* Cs3Ag7 [Cmmm]: phonons alone in r2SCAN, at 300 K electronic mean free path ℓ at room temperature from r²SCAN, with any spin–orbit coupling correction included 8.5 nm, phonon-limited electrical resistivity at room temperature (r2SCAN, including any spin-orbit correction) 50.32 micro-ohm cm